We ran B3LYP-D4/C-PCM on the third intermediate in the aqueous oxidation of the Ge-Si bond of Ge(OH)3-SiH3 (a cluster model of SiGe) by H2O2 with F⁻ (3 further explicit waters, etchant at 1 mol/L, its parts already together, multistep oxidation; at this point: with the bond broken and nothing in its place) and found that its d(Ge–Si) for the bond to the leaving group is 4.360 Å. We ran B3LYP-D4/C-PCM on the third transition state in the aqueous cleavage of the Ge-Si bond of Ge(OH)2-Si on an edge of a ten-atom cage cut from silicon and capped with H, as on a (100) face, with Si elsewhere (a cluster model of SiGe) by HF (3 further explicit waters, etchant at 1 mol/L, associative path; at this point: 2 H transfers) and found that its d(Ge–Si) for the bond to the leaving group is 4.168 Å and its magnitude of the imaginary vibrational frequency is 1226 cm⁻¹.